DFT results

| Crystal | Case | Functional | Remark | Core-level Ti 2p3/2 binding energy (from the Fermi level, calibrated to one measured line) [eV] |
|---|---|---|---|---|
| clean C54-TiSi2(001) slab | surface Ti atom (bonded to 8 Si, and to O of the adsorbate; level with the adsorbate-free surface's top heavy atom) beside intact adsorbed iPrOH, surface concentration Γ = 0.64 nm⁻² | PBEsol ΔSCF on r²SCAN+rVV10 geometries | its lab check passed, but had no case like this; the thin slab distorts; the surface is metastable, as it has a lower form; its calibration, in a metal, may not carry over | 454.03 |